First-principles data

Calculations on AlSb (F-43m) (+0.5% uniaxial strain along [111]) with PBE+D3(BJ) yield a hole mass (harmonic mean over directions) of 0.178 m_e. In the lab, unstrained AlSb (F-43m) shows a hole mass of 0.39 m_e.